1. CsS₈W₄ (space group P1̄): r²SCAN+rVV10 E_f -0.92 eV atom⁻¹
2. KN₃ (space group R3̄m): PBE E_f -0.13 eV atom⁻¹; vs experiment: KN3 (I4/mcm): formation enthalpy -0.33 kcal/mol, or -0.00358 eV/atom
3. BC₄N₄Tl (space group I4̄m2): r2SCAN E_f 0.23 eV atom⁻¹
4. ClO₂PbSb (space group Cmcm): r2SCAN E_f -1.45 eV atom⁻¹